Calculated properties

## HgTiO$_3$ (mercury titanate) in Imma, #74
PBEsol results
remark: doubtful
hole mass (harmonic mean over directions): 2.052 m_e